V3Ru4Ga [Pmmm] by r2SCAN -> nearest-neighbour bond length d(V–Ru) 2.56 Å, nearest-neighbour bond length d(Ru–Ga) 2.59 Å
BaNi2Al3 intermetallic [Cmcm] by r2SCAN -> ρλ along the worst axis 28.1 ×10⁻¹⁶ Ω m²